DFT results

## La2SnSe (101) surface (I41/amd, no. 141)
r2SCAN+rVV10 results
work function: 2.99 eV

## Hf4NiGa (102) surface (P4/mcc, no. 124)
r2SCAN results
work function: 3.66 eV

## PtP2 (platinum diphosphide) (C2/c, no. 15), (100)-oriented surface
r2SCAN results
work function: 5.32 eV

## HfCoGe (101) surface (Pnma, no. 62)
r2SCAN results
work function: 3.74 eV

## LaPdPtGa2 (112) surface (P4/nmm, no. 129)
r2SCAN results
work function: 3.76 eV

## ZrTaN (P4/nmm), (110) surface
r2SCAN results
work function: 3.81 eV

## Co9Si4B2 (I-42m), (110) surface
r2SCAN results
work function: 5.00 eV

## NbNi4As2 (P42/mnm), (101) surface, no spin
r2SCAN results
work function: 4.43 eV